| Compound | Case | Method | Remark | Bader charge of the reacting N atom at the transition state [e] | Bader charge of the reacting Si atom at the transition state [e] | Bader charge of the reacting F atom at the transition state [e] | Bader charge of the reacting H atom at the transition state [e] |
|---|---|---|---|---|---|---|---|
| β-Si₃N₄(0001) slab capped with 6.0 NH₂/nm² and 6.0 NH/nm² | etch step (*N)2Si(OH)2 + HF(g) → (*N)SiF(OH)2 + *NH (HF breaking the Si-N back bond; once the site has reacted with 1 H2O; the site also has a dative bond to *NH2), computational cell spanning 1.50 nm² in the surface plane | r2SCAN+rVV10 | charges from the smooth valence density | -2.17 | 3.13 | -0.79 | 0.61 |